Computed values

Crystal  System  Method  Remark  Result
(0001)-oriented wurtzite Al₀.₆₇Sc₀.₃₃N between shorted (111)-oriented aluminum electrodes  8 cation planes thick, ordered alloy with zigzag chains of the rarer cation, fcc Al strained to fit the film, abrupt single-domain model, with 1/3 O added for each outermost cation at its top interface, polarized toward the top interface  RPBE on r²SCAN+rVV10 geometries  the same calculation in HSE06 missed its lab check; an electrode reconstructed  Schottky barrier for electrons ΦBn (P away from the contact) 0.78 eV; electron barrier Φe at the interface with positive bound polarization charge 0.67 eV; Schottky barrier for holes ΦBp (P away from the contact) 2.17 eV; hole barrier Φh at the interface with positive bound polarization charge 2.28 eV
a shorted capacitor of tetragonal (P4mm) PbTiO3 (001) between Pt(001) electrodes  17 cation planes thick, ending in PbO, fcc Pt strained to fit the film, abrupt single-domain model, with Sr in place of all the outermost cations at its top interface, polarized away from the top interface  r²SCAN+rVV10  the same calculation in HSE06 missed its lab check  Schottky barrier for electrons ΦBn (P away from the contact) 1.64 eV; electron barrier Φe at the interface with positive bound polarization charge 0.88 eV; Schottky barrier for holes ΦBp (P away from the contact) 0.38 eV; hole barrier Φh at the interface with positive bound polarization charge 1.14 eV
a shorted capacitor of wurtzite AlN (0001) between Nb-ended NbN(111) electrodes  8 cation planes thick, rock-salt NbN strained to fit the film, abrupt single-domain model  TASK on r²SCAN+rVV10 geometries  the same calculation in HSE06 missed its lab check; an electrode reconstructed  Schottky barrier for electrons ΦBn (P away from the contact) 3.52 eV; electron barrier Φe at the interface with positive bound polarization charge 2.99 eV; Schottky barrier for holes ΦBp (P away from the contact) 2.48 eV; hole barrier Φh at the interface with positive bound polarization charge 3.01 eV
MoSi₂(110)/w-AlN(0001)/MoSi₂(110) heterostructure under short-circuit boundary conditions  8 cation planes thick, tetragonal MoSi2 strained to fit the film, abrupt single-domain model  PBEsol with a finer k-mesh on r²SCAN+rVV10 geometries  the same calculation in HSE06 missed its lab check; an electrode reconstructed  Schottky barrier for electrons ΦBn (P away from the contact) 2.33 eV; electron barrier Φe at the interface with positive bound polarization charge 2.29 eV; Schottky barrier for holes ΦBp (P away from the contact) 1.88 eV; hole barrier Φh at the interface with positive bound polarization charge 1.93 eV
shorted metal-ferroelectric-metal structure of Pca2_1 Hf₀.₅Zr₀.₅O₂(001) with Nb-terminated NbN(111) as top and bottom electrodes  ordered alloy, 8 cation layers thick, NbN (NaCl structure) strained to the film's in-plane lattice, single-domain state, abrupt interfaces, polarization zero at cubic fluorite  HSE06 band edges on the r²SCAN+rVV10 line-up  this method missed its lab check; an electrode reconstructed  Schottky barrier for electrons ΦBn (P away from the contact) 1.39 eV; electron barrier Φe at the interface with positive bound polarization charge 0.74 eV; Schottky barrier for holes ΦBp (P away from the contact) 4.36 eV; hole barrier Φh at the interface with positive bound polarization charge 5.01 eV
tetragonal (P4mm) BaTiO₃(001) sandwiched between RuO₂-terminated SrRuO₃(001) electrodes under short-circuit conditions  17 cation planes thick, ending in BaO, cubic perovskite SrRuO3 strained to fit the film, abrupt single-domain model, with Sr in place of all the outermost cations at its top interface, polarized away from the top interface  PBEsol with a finer k-mesh on r²SCAN+rVV10 geometries  the same calculation in HSE06 missed its lab check; sensitive to spin; a band edge may be pinned at the Fermi level  Schottky barrier for electrons ΦBn (P away from the contact) 0.85 eV; electron barrier Φe at the interface with positive bound polarization charge 0.12 eV; Schottky barrier for holes ΦBp (P away from the contact) 0.95 eV; hole barrier Φh at the interface with positive bound polarization charge 1.68 eV
shorted thin-film capacitor of wurtzite-structured Al₀.₆₇Sc₀.₃₃N(0001) with Ti-terminated TiN(111) as top and bottom electrodes  8 cation planes thick, ordered alloy with zigzag chains of the rarer cation, rock-salt TiN strained to fit the film, abrupt single-domain model, with 1 N added for each outermost cation at its top interface, polarized toward the top interface  LDA on r²SCAN+rVV10 geometries  the same calculation in HSE06 missed its lab check; the electrode is strained by up to 5.6%  Schottky barrier for electrons ΦBn (P away from the contact) 0.45 eV; electron barrier Φe at the interface with positive bound polarization charge 1.70 eV; Schottky barrier for holes ΦBp (P away from the contact) 2.39 eV; hole barrier Φh at the interface with positive bound polarization charge 1.14 eV
a shorted capacitor of wurtzite Al0.75Sc0.25N (0001) between Ti-ended TiB2(0001) electrodes  8 cation planes thick, ordered alloy with zigzag chains of the rarer cation, AlB2-type TiB2 strained to fit the film, abrupt single-domain model  r²SCAN+rVV10  the same calculation in HSE06 missed its lab check; the electrode is strained by up to 6.8%  Schottky barrier for electrons ΦBn (P away from the contact) 1.18 eV; electron barrier Φe at the interface with positive bound polarization charge 1.65 eV; Schottky barrier for holes ΦBp (P away from the contact) 3.01 eV; hole barrier Φh at the interface with positive bound polarization charge 2.54 eV
short-circuited Ru/wz-AlN/Ru heterostructure with all layers (0001)-oriented  6 cation planes thick, hcp Ru strained to fit the film, abrupt single-domain model  RPBE on r²SCAN+rVV10 geometries  the same calculation in HSE06 missed its lab check; the film is so thin that its interfaces distort its middle; sensitive to the k-mesh  Schottky barrier for electrons ΦBn (P away from the contact) 2.62 eV; electron barrier Φe at the interface with positive bound polarization charge 2.80 eV; Schottky barrier for holes ΦBp (P away from the contact) 1.72 eV; hole barrier Φh at the interface with positive bound polarization charge 1.55 eV
a shorted capacitor of polar (Pca21) ZrO2 (001) between Ni-ended NiSi2(001) electrodes  8 cation planes thick, fluorite-type NiSi2 strained to fit the film, abrupt single-domain model, polarization counted from cubic fluorite  PBEsol in Quantum ESPRESSO on r²SCAN+rVV10 geometries  the same calculation in HSE06 missed its lab check; the electrode is strained by up to 5.8%  Schottky barrier for electrons ΦBn (P away from the contact) 2.05 eV; electron barrier Φe at the interface with positive bound polarization charge 2.22 eV; Schottky barrier for holes ΦBp (P away from the contact) 1.77 eV; hole barrier Φh at the interface with positive bound polarization charge 1.60 eV
Pca2_1 Hf₀.₅Zr₀.₅O₂(001) ferroelectric capacitor with Ni(001) electrodes under short-circuit boundary conditions  monodomain ordered-alloy ferroelectric 8 cation layers thick, fcc Ni constrained to its in-plane lattice, abrupt interfaces, polarization with respect to Fm-3m fluorite  PBEsol on r²SCAN+rVV10 geometries  the same calculation in HSE06 missed its lab check  Schottky barrier for electrons ΦBn (P away from the contact) 1.83 eV; electron barrier Φe at the interface with positive bound polarization charge 1.99 eV; Schottky barrier for holes ΦBp (P away from the contact) 2.21 eV; hole barrier Φh at the interface with positive bound polarization charge 2.05 eV
a shorted capacitor of tetragonal (P4mm) KNbO3 (001) between NbO2-ended SrNbO3(001) electrodes  17 cation planes thick, ending in KO, cubic perovskite SrNbO3 strained to fit the film, abrupt single-domain model, polarity named as it started  PBEsol with a finer k-mesh on r²SCAN+rVV10 geometries  the same calculation in HSE06 missed its lab check; the film lost most of its polarization as it relaxed; sensitive to the k-mesh; carriers spilled into the film in r2SCAN+rVV10, so barriers and fields reflect a pinned band edge, not the interface; rough, as the potential in the film isn't linear  Schottky barrier for electrons ΦBn (P away from the contact) -0.40 eV; electron barrier Φe at the interface with positive bound polarization charge -0.44 eV; Schottky barrier for holes ΦBp (P away from the contact) 1.91 eV; hole barrier Φh at the interface with positive bound polarization charge 1.96 eV
short-circuited W(110)/Hf₀.₅Zr₀.₅O₂(001)/W(110) capacitor with a polar Pca2_1 film  8 cation planes thick, ordered alloy, bcc W strained to fit the film, abrupt single-domain model, polarization counted from cubic fluorite, with 1/2 O added and 1/2 H added for each outermost cation at its top interface, polarized away from the top interface  LDA on r²SCAN+rVV10 geometries  the same calculation in HSE06 missed its lab check  Schottky barrier for electrons ΦBn (P away from the contact) 1.36 eV; electron barrier Φe at the interface with positive bound polarization charge 1.54 eV; Schottky barrier for holes ΦBp (P away from the contact) 2.63 eV; hole barrier Φh at the interface with positive bound polarization charge 2.44 eV
RuO₂(110)/BaTiO₃(001)/RuO₂(110) capacitor (P4mm film, O-terminated electrodes) under short-circuit conditions  11 cation planes thick, ending in TiO2, rutile RuO2 strained to fit the film, abrupt single-domain model  LDA on r²SCAN+rVV10 geometries  the same calculation in HSE06 missed its lab check; sensitive to spin  Schottky barrier for electrons ΦBn (P away from the contact) 0.72 eV; electron barrier Φe at the interface with positive bound polarization charge 0.68 eV; Schottky barrier for holes ΦBp (P away from the contact) 1.01 eV; hole barrier Φh at the interface with positive bound polarization charge 1.05 eV
NiSi₂(110)/w-AlN(0001)/NiSi₂(110) heterostructure under short-circuit boundary conditions  monodomain film of 8 cation layers, NiSi₂ in the fluorite structure strained to match it, abrupt interfaces  PBEsol with a finer k-mesh on r²SCAN+rVV10 geometries  the same calculation in HSE06 missed its lab check; an electrode reconstructed  Schottky barrier for electrons ΦBn (P away from the contact) 1.44 eV; electron barrier Φe at the interface with positive bound polarization charge 2.05 eV; Schottky barrier for holes ΦBp (P away from the contact) 2.79 eV; hole barrier Φh at the interface with positive bound polarization charge 2.18 eV
a shorted capacitor of tetragonal (P4mm) BaTiO3 (001) between Au(001) electrodes  16 cation planes thick, ending in TiO2 below and BaO above, fcc Au strained to fit the film, abrupt single-domain model, polarized toward the top interface, reached by spontaneous reversal from the opposite polarity  TASK on r²SCAN+rVV10 geometries  the same calculation in HSE06 missed its lab check; sensitive to the k-mesh; a band edge is near the Fermi level in r2SCAN+rVV10, so carriers may spill into the film  Schottky barrier for electrons ΦBn (P away from the contact) 0.33 eV; electron barrier Φe at the interface with positive bound polarization charge 0.50 eV; Schottky barrier for holes ΦBp (P away from the contact) 2.30 eV; hole barrier Φh at the interface with positive bound polarization charge 2.13 eV
shorted thin-film capacitor of wurtzite-structured Al₀.₆₇Sc₀.₃₃N(0001) with Al-terminated CoAl(001) as top and bottom electrodes  8 cation layers thick, ordered alloy with zigzag minority-cation chains, CsCl-type CoAl strained to match the film, abrupt interfaces, single domain  RPBE on r²SCAN+rVV10 geometries  the same calculation in HSE06 missed its lab check; sensitive to spin  Schottky barrier for electrons ΦBn (P away from the contact) 0.54 eV; electron barrier Φe at the interface with positive bound polarization charge 1.36 eV; Schottky barrier for holes ΦBp (P away from the contact) 2.50 eV; hole barrier Φh at the interface with positive bound polarization charge 1.68 eV
shorted metal-ferroelectric-metal structure of Pca2_1 Hf₀.₅Zr₀.₅O₂(001) with Ti-terminated TiN(111) as top and bottom electrodes  ordered alloy, 10 cation layers thick, TiN (NaCl structure) strained to the film's in-plane lattice, single-domain state, abrupt interfaces, polarization zero at cubic fluorite  LDA on r²SCAN+rVV10 geometries  the same calculation in HSE06 missed its lab check; the film became distorted at an interface  Schottky barrier for electrons ΦBn (P away from the contact) 0.66 eV; electron barrier Φe at the interface with positive bound polarization charge 0.41 eV; Schottky barrier for holes ΦBp (P away from the contact) 3.31 eV; hole barrier Φh at the interface with positive bound polarization charge 3.56 eV
(0001)-oriented wurtzite Al₀.₆₇Sc₀.₃₃N between shorted (110)-oriented tungsten electrodes  8-cation-layer monodomain film, minority cations ordered in zigzag chains, sharp interfaces, bcc W electrodes strained to the film lattice  RPBE on r²SCAN+rVV10 geometries  the same calculation in HSE06 missed its lab check  Schottky barrier for electrons ΦBn (P away from the contact) 0.85 eV; electron barrier Φe at the interface with positive bound polarization charge 1.34 eV; Schottky barrier for holes ΦBp (P away from the contact) 2.16 eV; hole barrier Φh at the interface with positive bound polarization charge 1.67 eV
shorted capacitor of polar (Pca21) Hf0.5Zr0.5O2 (001) on Ti-ended TiN(111) and under W(110)  8 cation planes thick, ordered alloy, rock-salt TiN and bcc W strained to fit the film, abrupt single-domain model, polarization counted from cubic fluorite, polarized toward the top interface  HSE06 band edges on the r²SCAN+rVV10 line-up  this method missed its lab check  Schottky barrier for electrons ΦBn (P away from the contact) 1.55 eV; electron barrier Φe at the interface with positive bound polarization charge 2.30 eV; Schottky barrier for holes ΦBp (P away from the contact) 4.24 eV; hole barrier Φh at the interface with positive bound polarization charge 3.49 eV
shorted thin-film capacitor of wurtzite-structured AlN(0001) with O-terminated RuO₂(100) as top and bottom electrodes  monodomain film of 8 cation layers, rutile RuO₂ electrodes strained to the film lattice  PBEsol with a finer k-mesh on r²SCAN+rVV10 geometries  the same calculation in HSE06 missed its lab check; an electrode reconstructed; an interface reacted  Schottky barrier for electrons ΦBn (P away from the contact) 3.15 eV; electron barrier Φe at the interface with positive bound polarization charge 1.83 eV; Schottky barrier for holes ΦBp (P away from the contact) 1.03 eV; hole barrier Φh at the interface with positive bound polarization charge 2.35 eV
RuAl(001)/KNbO₃(001)/RuAl(001) capacitor (P4mm film, Ru-terminated electrodes) under short-circuit boundary conditions  17 cation layers, NbO₂-terminated, CsCl-type RuAl strained to match the film, abrupt interfaces, single domain  TASK on r²SCAN+rVV10 geometries  the same calculation in HSE06 missed its lab check; the electrode is strained by up to 5.8%; sensitive to the k-mesh; carriers spilled into the film in r2SCAN+rVV10, so barriers and fields reflect a pinned band edge, not the interface  Schottky barrier for electrons ΦBn (P away from the contact) 0.67 eV; electron barrier Φe at the interface with positive bound polarization charge -0.34 eV; Schottky barrier for holes ΦBp (P away from the contact) 1.76 eV; hole barrier Φh at the interface with positive bound polarization charge 2.78 eV
a shorted capacitor of polar (Pca21) Hf0.5Zr0.5O2 (001) between N-ended WN(0001) electrodes  8 cation planes thick, ordered alloy, NiAs-type WN strained to fit the film, abrupt single-domain model, polarization counted from cubic fluorite  PBEsol in Quantum ESPRESSO on r²SCAN+rVV10 geometries  the same calculation in HSE06 missed its lab check; the electrode is strained by up to 7.2%; the relaxation didn't fully converge; an electrode reconstructed  Schottky barrier for electrons ΦBn (P away from the contact) 1.11 eV; electron barrier Φe at the interface with positive bound polarization charge 2.50 eV; Schottky barrier for holes ΦBp (P away from the contact) 2.98 eV; hole barrier Φh at the interface with positive bound polarization charge 1.60 eV
short-circuited Pd(111)/HfO₂(001)/Pd(111) capacitor with a polar Pca2_1 film  sharp-interface monodomain model, 8 cation planes, fcc Pd strained to the film's in-plane cell, cubic fluorite reference for P  HSE06 band edges on the r²SCAN+rVV10 line-up  this method missed its lab check; the electrode is strained by up to 5.3%; an electrode reconstructed  Schottky barrier for electrons ΦBn (P away from the contact) 3.23 eV; electron barrier Φe at the interface with positive bound polarization charge 3.65 eV; Schottky barrier for holes ΦBp (P away from the contact) 2.95 eV; hole barrier Φh at the interface with positive bound polarization charge 2.53 eV
a shorted capacitor of polar (Pca21) Hf0.5Zr0.5O2 (001) between Mo(110) electrodes  8 cation planes thick, ordered alloy, bcc Mo strained to fit the film, abrupt single-domain model, polarization counted from cubic fluorite, with 1/2 N added for each outermost cation at its top interface, polarized away from the top interface  RPBE on r²SCAN+rVV10 geometries  the same calculation in HSE06 missed its lab check  Schottky barrier for electrons ΦBn (P away from the contact) 1.33 eV; electron barrier Φe at the interface with positive bound polarization charge 1.34 eV; Schottky barrier for holes ΦBp (P away from the contact) 2.83 eV; hole barrier Φh at the interface with positive bound polarization charge 2.82 eV
short-circuited Al(001)/KNbO₃(001)/Al(001) capacitor with a tetragonal P4mm film  16 cation planes thick, ending in NbO2 below and KO above, fcc Al strained to fit the film, abrupt single-domain model, polarized away from the top interface  HSE06 band edges on the r²SCAN+rVV10 line-up  this method missed its lab check; an electrode reconstructed; sensitive to the k-mesh; carriers spilled into the film in r2SCAN+rVV10, so barriers and fields reflect a pinned band edge, not the interface  Schottky barrier for electrons ΦBn (P away from the contact) 0.18 eV; electron barrier Φe at the interface with positive bound polarization charge -0.22 eV; Schottky barrier for holes ΦBp (P away from the contact) 2.73 eV; hole barrier Φh at the interface with positive bound polarization charge 3.13 eV
shorted thin-film capacitor of wurtzite-structured AlN(0001) with Ti-terminated TiN(111) as top and bottom electrodes  8-cation-layer monodomain film, abrupt interfaces, NaCl-type TiN strained to match  RPBE on r²SCAN+rVV10 geometries  the same calculation in HSE06 missed its lab check; sensitive to spin  Schottky barrier for electrons ΦBn (P away from the contact) 1.85 eV; electron barrier Φe at the interface with positive bound polarization charge 2.17 eV; Schottky barrier for holes ΦBp (P away from the contact) 2.50 eV; hole barrier Φh at the interface with positive bound polarization charge 2.18 eV
wurtzite AlN(0001) capacitor with Ti-terminated TiB₂(0001) electrodes under short-circuit boundary conditions  ferroelectric: 8 cation layers, single domain, electrodes: AlB₂-type TiB₂ strained to the ferroelectric, interfaces: abrupt  PBEsol on r²SCAN+rVV10 geometries  the same calculation in HSE06 missed its lab check  Schottky barrier for electrons ΦBn (P away from the contact) 0.37 eV; electron barrier Φe at the interface with positive bound polarization charge 2.24 eV; Schottky barrier for holes ΦBp (P away from the contact) 3.90 eV; hole barrier Φh at the interface with positive bound polarization charge 2.03 eV
a shorted capacitor of tetragonal (P4mm) KNbO3 (001) between Pd(001) electrodes  17 cation planes thick, ending in NbO2, fcc Pd strained to fit the film, abrupt single-domain model  RPBE on r²SCAN+rVV10 geometries  the same calculation in HSE06 missed its lab check; sensitive to the k-mesh; carriers spilled into the film in r2SCAN+rVV10, so barriers and fields reflect a pinned band edge, not the interface  Schottky barrier for electrons ΦBn (P away from the contact) -0.10 eV; electron barrier Φe at the interface with positive bound polarization charge -0.44 eV; Schottky barrier for holes ΦBp (P away from the contact) 1.74 eV; hole barrier Φh at the interface with positive bound polarization charge 2.08 eV
shorted metal-ferroelectric-metal structure of Pca2_1 Hf₀.₅Zr₀.₅O₂(001) with N-terminated MoN(0001) as top and bottom electrodes  film thickness 8 cation planes, chemically ordered alloy, NiAs-structured MoN strained in-plane to match the film, atomically sharp interfaces, single-domain state, P measured from cubic fluorite  RPBE on r²SCAN+rVV10 geometries  the same calculation in HSE06 missed its lab check; the electrode is strained by up to 8.1%; an electrode reconstructed  Schottky barrier for electrons ΦBn (P away from the contact) 2.33 eV; electron barrier Φe at the interface with positive bound polarization charge 2.69 eV; Schottky barrier for holes ΦBp (P away from the contact) 1.85 eV; hole barrier Φh at the interface with positive bound polarization charge 1.48 eV
shorted MIM structure with titanium-terminated TiN(111) plates and a (100)-oriented P42/nmc ZrO₂ dielectric  8 cation planes thick, clamped to the polar phase's lattice, pseudocubic indices, fourfold axis in the plane along the polar phase's long axis, rock-salt TiN strained to fit the film, abrupt single-domain model  LDA on r²SCAN+rVV10 geometries  the same calculation in HSE06 missed its lab check; a band edge is near the Fermi level in r2SCAN+rVV10, so carriers may spill into the film  average electron Schottky barrier of the top and bottom interfaces 0.17 eV; hole barrier height averaged over both interfaces 3.84 eV
IrAl(001)/KNbO₃(001)/IrAl(001) capacitor (P4mm film, Ir-terminated electrodes) under short-circuit boundary conditions  17 cation layers, KO-terminated, CsCl-type IrAl strained to match the film, abrupt interfaces, single domain  HSE06 band edges on the r²SCAN+rVV10 line-up  this method missed its lab check; the electrode is strained by up to 6.1%; sensitive to the k-mesh; carriers spilled into the film in r2SCAN+rVV10, so barriers and fields reflect a pinned band edge, not the interface  Schottky barrier for electrons ΦBn (P away from the contact) 0.73 eV; electron barrier Φe at the interface with positive bound polarization charge -0.07 eV; Schottky barrier for holes ΦBp (P away from the contact) 2.18 eV; hole barrier Φh at the interface with positive bound polarization charge 2.98 eV